Simulation summary

| formula | functional | remark | result |
|---|---|---|---|
| ErS on β-Ga2O3(100) | r2SCAN | - | interfacial energy σ -3.41 J/m² |
| HgCdTe₂ (001) (P4̄m2) [zincblende (100)]/BaSe (100) (Fm3̄m) interface | r²SCAN+rVV10 | - | work of separation (WoS) 0.45 J/m²; minimum atom–atom distance between film and substrate 2.86 Å; interfacial dipole shift 0.97 eV |
| TiAl₂ on top of 6H-SiC (0001̄) | r²SCAN with HSE06 band edges | this method failed its lab check | φBn 1.51 eV; φBp 1.40 eV |
| Ga (001) (Cmce)/Ca (111) (Fm3̄m) interface | r²SCAN+rVV10 | - | work of separation (WoS) 1.80 J/m²; minimum atom–atom distance between film and substrate 2.80 Å; Φ(Ga) − Φ(Ca) 1.16 eV |